Compound & Space group & Method & Formation energy [eV/atom] & measured \\
\hline
PbBi$_2$O$_6$ (lead bismuth oxide) & P4$_2$/mnm & DFT-r2SCAN & -1.00 & - \\
KNbTeO$_6$ & P-31c & DFT-r2SCAN & -1.98 & - \\
CrZr$_{24}$W$_7$N$_{48}$ (chromium zirconium tungsten nitride) & Cm & DFT-r2SCAN & -1.41 & - \\
Na$_3$GaSe$_3$ (sodium gallium selenide) & P2$_1$/c & r2SCAN+rVV10 & -1.14 & - \\
AgZnGaS$_3$ (silver zinc gallium sulfide) & C222$_1$ & DFT-r2SCAN & -0.73 & - \\
ordered In$_{0.5}$Al$_{0.5}$N & Pna2$_1$ & DFT-r2SCAN & -0.85 & - \\
Zr3Si & P42/n & DFT-r2SCAN & -0.60 & formation enthalpy -52 kcal/mol (single crystal, 298.15 K) \\
MgAl2Se2S2 & R-3m & DFT-r2SCAN & -1.28 & - \\
K2AuSb & Cmcm & r2SCAN+rVV10 & -0.58 & - \\
CuSeO$_3$ & P-1 & DFT-r2SCAN & -0.79 & CuSeO3 (phase not stated): formation enthalpy -386.9 kJ/mol (single crystal, 298.15 K, solution calorimetry) \\
KAg$_7$(P$_2$O$_7$)$_4$ & C2 & DFT-r2SCAN & -1.62 & - \\
Sr3TlN & C2/m & DFT-r2SCAN & -0.62 & - \\
Ca$_2$Ge$_3$O$_8$ & C2/m & DFT-HSE06 & -2.23 & - \\
CdInGaTe4 & I-4 & DFT-r2SCAN & -0.49 & - \\
CuNiPdO4 & Imma & DFT-r2SCAN & -0.79 & - \\
HgCdSeS & R3m & r2SCANh & -0.54 & - \\